Zn3Mn9O16 (P-4m2) | r2SCAN+U | net spin moment 0.18 Bohr magnetons per atom
Ni2Rh7Ir2 (P-1) | r2SCAN | net spin moment 0.24 Bohr magnetons per atom
YbBr3 (C2/m) | r2SCAN+rVV10 | net spin moment 0.00 Bohr magnetons per atom
TaPd12Au3 (P4/mmm) | r2SCAN | net spin moment 0.07 Bohr magnetons per atom
Y2TiMnSi2 (P-4m2) | r2SCAN | net spin moment 0.15 Bohr magnetons per atom
Ce2SnBr8 (C2/m) | r2SCAN+rVV10 | net spin moment 0.00 Bohr magnetons per atom
Ba5Sr5Ca2 (C2/m) | r2SCAN | net spin moment 0.00 Bohr magnetons per atom
V5CoIr4 (P4/mmm) | r2SCAN | net spin moment 0.19 Bohr magnetons per atom
CrFe4Ga (Imma) | r2SCAN | net spin moment 1.25 Bohr magnetons per atom
LiCr2S4 (Fd-3m) | r2SCAN | net spin moment 0.71 Bohr magnetons per atom
CoRh4Ir4 (I4/mmm) | r2SCAN | net spin moment 0.00 Bohr magnetons per atom
LiAc3V2O9 (C2) | r2SCAN+U | net spin moment 0.00 Bohr magnetons per atom
Rb3La3NpO8 (R-3m) | r2SCAN+U | net spin moment 0.20 Bohr magnetons per atom
Hf2TaGa2 (P4/mbm) | r2SCAN | net spin moment 0.00 Bohr magnetons per atom
BaSr2In2 (P4/mbm) | r2SCAN | net spin moment 0.13 Bohr magnetons per atom
Mn6ZnGe6 (P6/mmm) | r2SCAN | net spin moment 1.12 Bohr magnetons per atom